Simulation summary

r²SCAN predicts that AgB2C8CuN8 in F-43m, No. 216 (remark: doubtful: the cell and its end members may not have kept one structure) has an energy relative to the composition-weighted average of CuBC4N4 and AgBC4N4 in their P-43m forms of 24.29 meV per atom.